B3LYP-D4/C-PCM with no outer waters predicts that the aqueous species In(C2H7NO)2(H2O)2³⁺ (distorted octahedral, singlet, ligand bound by 2 alcohol OH and 2 amine N, protonated at coordinated alcohol O ×2; ligand, in any protonation state: ethanolamine) has a shortest bond length from In to the ligand's amine N of 2.219 Å, a longest bond length from In to the ligand's amine N of 2.227 Å, a shortest bond length from In to the ligand's alcohol OH of 2.254 Å, a longest bond length from In to the ligand's alcohol OH of 2.267 Å, a shortest bond length from In to water of 2.222 Å and a longest bond length from In to water of 2.228 Å.